Calculated properties

At the a mean-field microkinetic model on optB88-vdW//rev-vdW-DF2 (worse than guessing on published processes) level, molybdenum thermal ALD on Mo(321), precursor Mo(CO)6, second reactant O2, third reactant H2 (doses: 10 Pa for 2 s then 100 Pa for 10 s then 100 Pa for 10 s, with 5 s purges) (remark: this model missed its lab check; every site acts as a step edge in the model; the model has no sink for the precursor's carbon, so any that stays limits growth; saturation is unsure, as dense layers rebuild the surface; unlimited, CVD-like growth from an endless supply of gas, with solid C favoured) shows a net areal density of Mo atoms added per cycle at 300 °C of 54000 atoms/nm² and a net areal density of Mo atoms added per cycle at 400 °C of 9200 atoms/nm².